Computed values

crystal; symmetry; method; V/N [Å3/atom]
MgCdSi2P4; I-4; LDA; 21
BaSrGa2Al2; P4mm; HSE06; 27